| crystal | space group | case | method | remark | result |
|---|---|---|---|---|---|
| rhombohedral CoZrF$_6$ | - | - | r²SCAN+U | - | vibrational Helmholtz energy A$_{vib}$ at 50 K 49 meV atom⁻¹; vibrational Helmholtz energy A$_{vib}$ at 100 K 47 meV atom⁻¹; vibrational Helmholtz energy A$_{vib}$ at 200 K 33 meV atom⁻¹; vibrational Helmholtz energy A$_{vib}$ at 298 K 10 meV atom⁻¹; vibrational Helmholtz energy A$_{vib}$ at 600 K -99 meV atom⁻¹; vibrational Helmholtz energy A$_{vib}$ at 1000 K -301 meV atom⁻¹ |
| YCu$_3$S$_3$ | R$\bar{3}$, no. 148 | - | r²SCAN | - | electronic contribution to the dielectric constant 8.79; ionic contribution to the dielectric constant 6.35; RI 2.96; double refraction 0.185; reflectance in the transparent region below the gap 0.245; electronic polarizability 21.1 Å³ per formula unit |
| weberite-type Gd$_3$NbO$_7$ | C222$_1$, no. 20 | - | r²SCAN | - | vibrational Helmholtz energy A$_{vib}$ at 50 K 58 meV atom⁻¹; vibrational Helmholtz energy A$_{vib}$ at 100 K 56 meV atom⁻¹; vibrational Helmholtz energy A$_{vib}$ at 200 K 45 meV atom⁻¹; vibrational Helmholtz energy A$_{vib}$ at 298 K 25 meV atom⁻¹; vibrational Helmholtz energy A$_{vib}$ at 600 K -72 meV atom⁻¹; vibrational Helmholtz energy A$_{vib}$ at 1000 K -257 meV atom⁻¹ |
| NiSn(PO$_4$)$_2$ | P2$_1$/m, no. 11 | - | r²SCAN+U | without LO-TO splitting | maximum zone-center phonon frequency (no LO-TO splitting) 1256 cm⁻¹ |
| Ag$_3$CuF$_7$ | Cm, no. 8 | - | r²SCAN | may be too low, without LO-TO splitting | maximum phonon frequency 466 cm⁻¹ |
| Ga$_2$Hf$_5$N$_3$ | R$\bar{3}$m, no. 166 | - | r²SCAN | - | maximum phonon frequency 557 cm⁻¹; mean vibrational frequency 251 cm⁻¹; equivalent Debye temperature for the first phonon frequency moment 482 K; largest phonon DOS gap 228 cm⁻¹; ZPE 46.7 meV atom⁻¹; constant-volume specific heat (Cv, 298 K) 0.199 J g⁻¹ K⁻¹ |
| Cd2Mn3O8 | C2/m | at 600 K | r²SCAN+U | - | phonon frequency below which 50% of the heat is carried 66 cm⁻¹; phonon frequency below which 90% of the heat is carried 272 cm⁻¹ |
| SrPdGa$_3$ | Cmcm, no. 63 | - | r²SCAN | - | ħω_max 27 meV |